Simulation summary

bare Mo(110), surface Mo atom (bonded to 10 Mo, and to C of the adsorbate; level with the adsorbate-free surface's top heavy atom; one of 3 alike) beside reacted ZnMe2 (split into CH3Zn (on Mo) and CH3 (on Mo)), coverage 0.89 per nm² | r2SCAN ΔSCF on r2SCAN+rVV10 geometries (remark: its lab check passed, but had no case like this; other products may be lower) | EB(Mo 3d5/2) (EF = 0, calibrated to one experimental line) 227.76 eV | ΔBE(Mo 3d5/2) vs. the substrate peak -0.13 eV | initial-state part of BE(Mo 3d5/2) − BE(substrate Mo 3d5/2) 0.01 eV | screening component of the substrate-referenced molybdenum 3d5/2 binding-energy shift -0.14 eV